Computed values

| crystal | symmetry | system | theory | remark | surface energy per unit area [J m-2] |
|---|---|---|---|---|---|
| L12 Pd3V | - | (111) surface, film 8.9 angstroms in thickness | MEAM (force field) | - | 1.84 |
| monoclinic cesium gold fluoride CsAu2F7 | C2/c, No. 15 | (001) surface, film 6.3 angstroms in thickness | r2SCAN+D3(BJ)-ATM | - | 0.17 |
| tetragonal intermetallic La3Zn2Al | P4/mmm, No. 123 | (110) surface, film 5.2 angstroms in thickness | BEEF-vdW | doubtful: it includes the strain energy of another functional's geometry | 0.88 |
| tetragonal CSc2Sn2Y2 | I4/mmm, No. 139 | (001) surface, film 15.5 angstroms in thickness | MACE-MPA-0 (machine-learned potential) | - | 0.69 |
| tetragonal intermetallic MgSc4Zr | P4/mmm, No. 123 | (101) surface, film 12.4 angstroms in thickness | rVV10 | doubtful: it includes the strain energy of another functional's geometry | 1.44 |
| Rh3Ni | Pm-3m | (111) surface, 4.3 Å film | r2SCAN | doubtful: it includes the strain energy of another functional's geometry | 2.04 |
| ScCuSe2 | P3m1 | (11-20) surface, 7.8 Å film | HSE06 | - | 0.50 |
| orthorhombic cesium copper selenide CsCuSe | Cmcm, No. 63 | (100) surface, film 8.2 angstroms in thickness | HISS+SOC | doubtful: it includes the strain energy of another functional's geometry | 0.28 |
| trigonal intermetallic TaMoFe4 | P-3m1, No. 164 | (10-10) surface, film 8.1 angstroms in thickness | PBEsol | - | 3.34 |
| orthorhombic intermetallic Au7Zn2Ga2 | Imm2, No. 44 | (010) surface, film 6.2 angstroms in thickness | HSE06 | doubtful: it includes the strain energy of another functional's geometry | 0.61 |
| tetragonal Ge2MoSi4W2 | I4mm, No. 107 | (110) surface, film 9.1 angstroms in thickness | r2SCAN | - | 2.17 |
| cubic manganese titanium fluoride MnTiF6 | Fm-3m, No. 225 | (001) surface, film 7.9 angstroms in thickness | HSE06 | - | 0.23 |